Simulation summary

Calculations on a Bi-on-Zn substitution in tetragonal BeZnSi2P4 in I-4, tetragonal (substituted fraction x = 1/5) with PBEsol+D3(BJ) (remark: doubtful: it includes the strain energy of another functional's geometry) yield an energy of substitution of 3.2 eV.

Calculations on Mn substituting for Ti (site 1 of 2) in TaTi3C4 in Cmmm (1 in 12) with SevenNet-0 (machine-learned potential) yield an energy of substitution of 2.8 eV.

With PET-OMAD-S (machine-learned potential), we obtain for As substituting for Te (site 1 of 4) in TiMoTe4 in P-3m1 (1 in 24) (remark: doubtful: it includes the strain energy of another functional's geometry) an energy of substitution of 0.7 eV.

Calculations on a Ge-on-Al substitution in cubic Laves phase lanthanum dialuminide in Fd-3m, cubic (substituted fraction x = 1/16) with DFT-LDA (remark: doubtful: it includes the strain energy of another functional's geometry) yield an energy of substitution of -0.3 eV.

With r2SCAN meta-GGA, we obtain for a Zn-on-Al substitution (site 1 of 2) in tetragonal ordered Ga0.25Al0.75As in I-42m, tetragonal (substituted fraction x = 1/15) (remark: doubtful) an energy of substitution of 1.3 eV.

Calculations on a Pt-on-Ag substitution in tetragonal Y-Ag-In compound Y4AgIn in P4/mmm, tetragonal (substituted fraction x = 1/4) with HSE06 hybrid DFT yield an energy of substitution of -2.0 eV.

Calculations on a Pt-on-In substitution in D019 Ti3In (substituted fraction x = 1/6) with r2SCAN+rVV10 (remark: doubtful: it includes the strain energy of another functional's geometry) yield an energy of substitution of -0.7 eV.

With TM, we obtain for Zn substituting for Al (8-fold site) in NbCo2Al3 in P4/mmm (1 in 12) (remark: doubtful: it includes the strain energy of another functional's geometry) an energy of substitution of 1.0 eV.